| Compound | Space group | Method | Volume [Å³ per atom] |
|---|---|---|---|
| LiCdInI₄ | Pnma | r2SCAN meta-GGA | 35.3 |
| Zn₃Ga₂N₄ | P6₃/mmc | r2SCAN meta-GGA | 11.6 |
| Na₂Sr₄(O₂)₅ | C2/c | r2SCAN meta-GGA | 14.1 |
| KNa₂BiTe₃ | P2₁3 | r2SCAN meta-GGA | 34.7 |